Calculated properties

Task: estimate the r2SCAN+rVV10 result for the SiHCl₃/InP(110) adsorption system with a bare substrate (associative (non-dissociative) adsorption at 0.68 nm⁻²) (remark: at best metastable, as a reacted form is lower in r2SCAN+rVV10).
Answer: shortest Cl(adsorbate)-In(surface) bond length 2.72 Å, shortest Si(adsorbate)-P(surface) bond length 2.31 Å, largest change in Si-Cl bond length on adsorption 0.201 Å and largest change in Si-H bond length on adsorption 0.029 Å